DFT results

r2SCAN+rVV10 run on hydrogenated amorphous silicon, with 10% H (modelled as H12Si108), reaction Si-Si + HF → Si-F + H-Si of one molecule with one Si-Si bond, at one 2.37 Å bond picked as typical, with the attacked Si bonded to 4 Si, and the leaving Si to 4 Si at angles of 90°, 96° and 116° to the bond, in the product (remark: a learned potential made the glass) finished: distance from the attacked Si to the leaving Si = 3.58 Å, distance from the attacked Si to the molecule's F = 1.66 Å, distance from the molecule's F to the transferred H = 3.95 Å, distance from the leaving Si to the transferred H = 1.50 Å
rev-vdW-DF2 run on α-cristobalite SiO2(101) with 4.9 single silanols per nm², band of the Si-O stretch of OH bonded to Hf and Si (mixed with the motion of the slab's own bonds; one mode per cell) at the reacting site before the step O-HfCl3* + N2H4 → O-HfCl2(NHNH2)* + HCl (earlier: HfCl4 binds at O-H and loses Cl as HCl), 1.6 nm² cell (remark: not checked against measurements; less sure, as it couples to atoms that were held) finished: infrared intensity (per cell, field normal to the surface) = 45 km/mol
r2SCAN+rVV10 run on amorphous Si4O5N2 network, one Ne atom, at one cell's bottleneck, in a ring of 7 Si, 2 N and 5 O atoms, centred 2.11 Å from the nearest atom of the undisturbed glass, closest contact Ne to N 2.31 Å, at the transition state (remark: a learned potential made the glass; the barrier is only a lower bound for its path; the top is approximate, as no saddle converged) finished: Bader charge of Ne = -0.05 e, largest displacement of an atom of the glass = 0.32 Å, strain energy of the glass = 0.27 eV
r2SCAN+rVV10 run on 2×2 Ga adatom structure of clean GaN(000-1), reaction Ga(CH3)3(g) → Ga(CH3)2* + CH3* (dissociative adsorption; Ga(CH3)2 goes to the N rest atom and CH3 to the Ga adatom) at an adatom and the nearest rest atom (bare Ga and bare N), 1.05 nm² surface cell finished: Bader charge of the reacting N atom at the transition state = -1.64 e, Bader charge of the reacting C atom at the transition state = -0.53 e
ωB97M-V//ωB97X-D3(BJ) run on gas-phase reaction Ru(CO)3(PH3)⁻ → Ru(CO)3⁻ + PH3 (remark: not checked against measurements) finished: dissociation energy at 0 K = 1.24 eV
optB88-vdW//rev-vdW-DF2 run on conversion of cyclo[CH(SiH2)CHCHCHCH]* to cyclo[CH(SiH)CHCHCHCH]* + H* over PtSi(011) (Si-terminated, axes chosen so that b < a < c) (remark: not checked against measurements) finished: reaction energy (each species adsorbed separately) = -0.18 eV
r2SCAN+rVV10//rev-vdW-DF2 run on reaction Ti(NH2)CpCl* → Ti(NH2)(Cp)* + Cl* on N/Ti-terminated TiN(100) (remark: the same calculation in rev-vdW-DF2 missed its lab check) finished: activation barrier from the adsorbed reactant = 0.70 eV
DD-r2SCAN run on HZO (HfZrO4) in Pc, Al–C complex (Al_Hf–C_O), ordered alloy, lowest-energy configuration for each charge state (remark: not checked against measurements) finished: relaxation volume (charge +3, Fermi level at the valence band top) = 4.2 Å³, relaxation volume (charge +3, Fermi level at the conduction band bottom) = 10.7 Å³, slope of the formation energy with tensile biaxial strain in the (001) plane (charge +3, Fermi level at the valence band top) = -121 meV/%, slope of the formation energy with tensile strain under uniaxial stress along [100] (charge +3, Fermi level at the valence band top) = -79 meV/%